Computed values

ruthenium at the coincidence interface joining Ir(111) to a graphene bilayer, one solute atom per 0.83 nm², matched at 13:16 surface cells, rotated by 13.9°, graphene strained by -0.5% and -0.5% / r2SCAN+rVV10 (remark: not checked against measurements; an idealized interface, with no sites tried inside the graphene) / segregation energy from a substitutional site in bulk Ir (negative if bound) (most stable site): -0.11 eV
phosphorus at the coincidence-lattice interface between Ir(111) and the N-terminated (0001̄) face of wurtzite-structure AlN, substituting on the most open Ir site, one solute atom per 0.77 nm², matched at 4:3 surface cells, rotated by 30°, AlN strained by 1% and 1% / r2SCAN (remark: not checked against measurements; an idealized interface, with no sites tried inside the AlN) / segregation energy from a substitutional site in bulk Ir (negative if bound): -2.20 eV
Mg at the Σ3 (111)[1-10] symmetric tilt grain boundary in fcc Ir, substituting for Ir on the boundary plane, one solute atom per 0.77 nm² / r2SCAN (remark: this method missed its lab check) / segregation energy from a substitutional site in bulk Ir (negative if bound): -0.19 eV
W segregant at the Al-terminated Ir(111)/α-Al₂O₃(0001) coincidence interface, one solute atom per 0.77 nm², matched at 3:1 surface cells, rotated by 30°, Al2O3 strained by -1.1% and -1.1% / r2SCAN (remark: not checked against measurements; an idealized interface, with no sites tried inside the Al2O3; the cell's two interfaces act on each other across the thin layer) / segregation energy from a substitutional site in bulk Ir (negative if bound) (most stable site): -0.40 eV